DFT results

Compound, Symmetry, Theory, Remark, Energy relative to the I4/m ordering [meV/atom]
Sr₂CrTaO₆, "P4/mbm, No. 127", r²SCANh, not the ground state; doubtful: it includes the strain energy of another functional's geometry, 35.24
Sr₂ScNbO₆, "P4/mbm, No. 127", TPSS, doubtful: it includes the strain energy of another functional's geometry, 57.66